At the hybrid DFT (HSE06) level, Mn on Ti's site in Pb2ZrTiO6 (R3m) (remark: this charge state isn't settled) shows a distance from the Mn atom to its nearest neighbour, O (charge +3) of 1.86 Å, a displacement of the Mn atom from the lattice site (charge +3) of 0.18 Å, a distance from the Mn atom to its nearest neighbour, O (charge 0) of 1.88 Å, a displacement of the Mn atom from the lattice site (charge 0) of 0.11 Å, a distance from the Mn atom to its nearest neighbour, O (charge -1) of 1.92 Å and a displacement of the Mn atom from the lattice site (charge -1) of 0.09 Å.